Computed values

compound, space group, case, theory, atomic volume [Å3/atom]
tetragonal ordered Hf0.75Ti0.25O2, P-4m2, at 4 GPa, PET-OMat-S (machine-learned potential), 10.7